Calculated properties

GaBN2 (R3m) | DFT (LDA) (remark: doubtful: it includes the strain energy of another functional's geometry) | ΔH_f: -0.8 eV/atom
Ag3NaS2 (Ibam) | DFT-PBEsol | ΔH_f: -0.3 eV/atom
Na2O (Pnma) | DFT-PBE | ΔH_f: -1.1 eV/atom [lab value: Na2O (α, cubic): formation enthalpy = -418 kJ/mol (298 K)]
ordered Hf0.5Ti0.5Si0.5Ge0.5O4 (I-4m2) | DFT-PBE (remark: doubtful: it includes the strain energy of another functional's geometry) | ΔH_f: -2.7 eV/atom
Ni16Sm6P7 (Fm-3m) | DFT-PBE | ΔH_f: -0.6 eV/atom
InGaN2 (P3m1) | DFT-PBEsol | ΔH_f: -0.3 eV/atom
Ga3Sc2YN6 (Cm) | DFT-r2SCAN (remark: doubtful: it includes the strain energy of another functional's geometry) | ΔH_f: -1.1 eV/atom
SrBa2Si6 (P-3m1) | DFT-PBEsol | ΔH_f: -0.4 eV/atom
Sc2Se2Te, two-dimensional crystal | DFT-PBEsol | ΔH_f: -1.5 eV/atom
HfGeCSi (P3m1) | PET-OMAD-S (machine-learned potential) | ΔH_f: -0.1 eV/atom
Sn2PdAu (P-3m1) | DFT (LDA) (remark: doubtful: it includes the strain energy of another functional's geometry) | ΔH_f: -0.4 eV/atom
Ni2FeCr (Pmmm) | DFT-PBE | ΔH_f: 0.0 eV/atom
Zr2Nb3N5 (R-3m) | WC (remark: doubtful: it includes the strain energy of another functional's geometry) | ΔH_f: -1.7 eV/atom
HgGe4S5 (I4/mmm) | AM05 (remark: doubtful: it includes the strain energy of another functional's geometry) | ΔH_f: -0.2 eV/atom
Ru2SrPbO6 (P4mm) | DFT (LDA) (remark: doubtful: it includes the strain energy of another functional's geometry) | ΔH_f: -1.7 eV/atom
LuBi2O4Br (P4/mmm) | MACE-MPA-0 (machine-learned potential) | ΔH_f: -2.2 eV/atom
Cu7LiO4 (C2/m) | AM05 (remark: doubtful: it includes the strain energy of another functional's geometry) | ΔH_f: -0.5 eV/atom
Zr3GeO8 (P4/mmm) | DFT-PBE (remark: doubtful: it includes the strain energy of another functional's geometry) | ΔH_f: -2.7 eV/atom
SnPbP2 (R3m) | DFT-r2SCAN (remark: doubtful: it includes the strain energy of another functional's geometry) | ΔH_f: 0.0 eV/atom
ordered Cd0.5Hg0.5I2 (C2/m) | DFT (LDA) | ΔH_f: -0.9 eV/atom
ordered In0.5Al0.5N (P3m1), P3m1 order with 12% unlike pairs | PBE+D3(BJ) (remark: doubtful: it includes the strain energy of another functional's geometry) | ΔH_f: -0.6 eV/atom
SnCdLi2S4 (I-42m) | DFT-PBEsol | ΔH_f: -0.9 eV/atom
InGaPAs (P3m1) | PET-MAD-S 1.6 (machine-learned potential) | ΔH_f: -0.4 eV/atom
SnGeSi8 (R3m) | DFT-PBE | ΔH_f: 0.1 eV/atom
ordered In0.5Al1.5O3 (R-3) | DFT-PBE | ΔH_f: -2.5 eV/atom
ZrTiN2 (P-6m2) | rSCAN | ΔH_f: -1.9 eV/atom
SnTaSr2O6 (P4/mmm) | rVV10 (remark: doubtful: it includes the strain energy of another functional's geometry) | ΔH_f: -2.7 eV/atom
HfSnSi2S8 (Pmmm) | SevenNet-0 (machine-learned potential) | ΔH_f: -0.5 eV/atom
Sc4In2BN7 (Imm2) | revPBE (remark: doubtful: it includes the strain energy of another functional's geometry) | ΔH_f: -0.5 eV/atom
Mn2CuAgAs2 (Pmm2) | DFT (LDA) (remark: doubtful: it includes the strain energy of another functional's geometry) | ΔH_f: 0.2 eV/atom
InAlO3 (Imma) | vdW-DF | ΔH_f: -2.3 eV/atom
ordered Mg0.6Zn0.4O (R-3m) | DFT-PBEsol | ΔH_f: -2.2 eV/atom